compound	space group	system	theory	remark	result
dissociative attachment process e + ZrH2 → H + ZrH⁻ in the gas phase	-	-	B2GP-PLYP-D3(BJ)//ωB97X-D3(BJ)	not checked against measurements; spin-contaminated	thermodynamic threshold energy at 0 K 2.30 eV
amorphous InGaZnO_x (In/Ga/Zn molar ratio 5/1/6)	-	Zn atom (bonded to 4 O; 3.28 Å from the defect) at interstitial H (charge -1; as H on metal; nearest metals In at 1.9 Å, Zn at 1.9 Å, Zn at 2.4 Å, In at 2.5 Å and Ga at 3.2 Å)	r2SCAN	such values missed their lab check; a learned potential made the glass; usually not the lowest form at this charge	C_Q (e²qQ/h) of ⁶⁷Zn 24.9 MHz; EFG asymmetry parameter η 0.82
one gallium atom on a free-standing graphene sheet with a double-vacancy defect	-	-	HSE06+rVV10 on r2SCAN+rVV10 geometries	not checked against measurements; leaving the opening costs more	permeation barrier across the sheet, referenced to the lowest-energy site 3.00 eV
gaseous AlMe(OH)2	-	name: dihydroxo(methyl)aluminium	binary-encounter-Bethe (BEB) theory on Hartree-Fock orbitals with an ωB97M-V threshold	not checked against measurements	maximum total electron ionization cross section σ_max 8.91 Å²; position of the maximum in the electron ionisation cross-section 82 eV
gaseous TeBr2⁻	-	doublet, anion of: tellurium dibromide	ωB97X-D3(BJ)	-	r(Te-Br) (center to ligand) 2.698 Å; bond angle ∠(Br–Te–Br) 164 degrees
reaction hfac* → CHC(CF3)O* + CF3CO* on Ir(211)	-	hfac: hexafluoroacetylacetonate	RPBE//rev-vdW-DF2	-	barrier height from the adsorbed reactant to the transition state 0.59 eV
cubic diamond (carbon)	-	substitutional vanadium impurity, neutral, 1 unpaired electron, 1e20 defects/cm³	r2SCAN + T-matrix and Boltzmann transport	this method missed its lab check; leaves out scattering by the defect's spin or reorientation; rough, as its electronic state depends on the k-points	average rate of phonon scattering by defects at 4 THz 4.2 ns⁻¹; average rate of phonon scattering by defects at 6 THz 790 ns⁻¹; average rate of phonon scattering by defects at 8 THz 79 ns⁻¹; average rate of phonon scattering by defects at 12 THz 100 ns⁻¹; average rate of phonon scattering by defects at 16 THz 200 ns⁻¹; average rate of phonon scattering by defects at 24 THz 120 ns⁻¹
a-Al2O3 slab with 7.2 surface OH per nm²	-	reaction [C2H5O]* + Ru(tmm)(CO)3 → [C2H5O]Ru(tmm)(CO)2* + CO (Ru(tmm)(CO)3 = tricarbonyl(trimethylenemethane)ruthenium) at a full inhibitor layer of ethanol (bound by EtOH + OH* → C2H5O* + H2O; 5.4 per nm²), 1.11 nm² cell, gas at 10 Pa	transition-state theory on HSE06-D3(BJ)//r2SCAN+rVV10	not checked against measurements; one patch of a glass that a learned potential made; the slab has a lower form; with estimated vibrations	log10(net TOF / s⁻¹) at 150 °C, without competing reactions -21.0; log10(net TOF / s⁻¹) at 250 °C, without competing reactions -17.3; log10(net TOF / s⁻¹) at 350 °C, without competing reactions -14.8
unsupported w-ZnO(10-10) film (P6_3mc, 6 cation layers)	-	2×1 cell, bare	r2SCAN+rVV10	not checked against measurements	surface stress along the 6.46 Å cell edge (tensile positive) -1.52 N/m; diagonal component of the surface stress tensor perpendicular to the 6.46 Å lattice vector (tension taken as positive) -1.23 N/m; absolute shear surface stress along the 6.46 Å lattice vector 0.00 N/m
a-InGaZnO4 (low density, 5.24 g/cc)	-	O atom (neighbours Zn at 1.96 Å (which has 4 O), Zn at 1.98 Å (4 O), In at 2.19 Å (6 O), In at 2.22 Å (4 O); 2.51 Å from the defect) at an O vacancy (charge 0; the missing O was bonded to 2 In and 1 Zn; nearest metals In at 1.6 Å, In at 1.7 Å, Zn at 2.2 Å, Ga at 3.2 Å and Zn at 3.3 Å), 1 eV broadening, energy scale calibrated to ZnO's measured peak	r2SCAN with half a core hole	not checked against measurements; a learned potential made the glass	O K-edge XANES peak height (absolute cross section, peak 1 of 3) 1.13 Mb; σ_abs at O K-edge peak 2 of 3 0.95 Mb; σ_abs at the 3rd of 3 O K-edge peaks 0.81 Mb
gaseous SnMeBr2⁺	-	cation of: dibromo(methyl)tin	ωB97M-V//ωB97X-D3(BJ)	-	spin multiplicity of the ground state 1
the aqueous cleavage of the Si-C bond of Si(OH)3-CH3 (a cluster model of a low-k organosilicate) by F⁻	-	3 further explicit waters, etchant at 1 mol/L, associative path	ωB97M-V/SMD//B3LYP-D4	this method missed its lab check	Gibbs free energy barrier at 25 °C (largest rise from the reactants or any preceding minimum) 158.2 kJ/mol; common logarithm of the transition-state theory (TST) rate per bond per second in 1 molar etchant at 25 °C -14.9; Eyring log(k2/M⁻¹ s⁻¹) per bond at 25 °C and infinite dilution -14.9
gaseous TiCl2(OEt)	-	name: dichloro(ethoxo)titanium	ωB97M-V without VV10//ωB97X-D3(BJ)	not checked against measurements	mean static electronic polarizability ⟨α⟩ 14.0 Å3
NH2/NH-terminated amorphous Si3N4 (4.3 NH2/nm², 4.3 NH/nm²)	-	reaction N-H* + MoO2Cl2 → N-MoO2Cl* + HCl at a full inhibitor layer of 1,2-ethanedithiol (bound by ethanedithiol + NH2* → C2H5S2* + NH3; 3.4 per nm²), less one molecule per cell,, 1.16 nm² cell	ωB97M-V//r2SCAN+rVV10	not checked against measurements; an unconfirmed saddle; its edge-sharing tetrahedra may be unusually reactive; one patch of a glass that a learned potential made; the reference layer relaxed to a lower form; the slab has a lower form	ΔE‡ relative to the separated reactants 0.01 eV; activation barrier relative to the adsorbed state 0.97 eV
rutile germanium oxide	P42/mnm, tetragonal	H-vacancy pair (H_i–Va_Ge), charge -2, spin 1/2, about Cs symmetry, nucleus: H with 1 O at 0.98 Å, part of the defect, 2.95 Å from the atom with the most spin	HSE06	-	isotropic ¹H HFCC a_iso 0.02 MHz; electron–nuclear dipolar coupling A_dip of ¹H (A∥ = A_iso + 2A_dip) 2.48 MHz; integrated spin magnetization in the atom's Voronoi volume 0.000 electrons
Si(100)-(2×1), with one H on each dimer atom	-	C atom (in C7H10Ru; bonded to 3 H and C) of the adsorbed product of the step Si-H* + Ru(EtCp)(dmpd) → Si-Ru(EtCp)* + Hdmpd (dmpd = 2,4-dimethylpentadienyl), coverage 0.85 per nm²	r2SCAN ΔSCF on r2SCAN+rVV10 geometries	not checked against measurements; the product may have lower forms	core-level C 1s binding-energy shift (relative to C bonded to 3 H and C in gaseous Ru(EtCp)(dmpd), 1.52 Å from its heavy neighbour) -0.53 eV; initial-state part of the C 1s shift (relative to C bonded to 3 H and C in gaseous Ru(EtCp)(dmpd), 1.52 Å from its heavy neighbour) 0.81 eV; final-state (screening) part of the C 1s shift (relative to C bonded to 3 H and C in gaseous Ru(EtCp)(dmpd), 1.52 Å from its heavy neighbour) -1.34 eV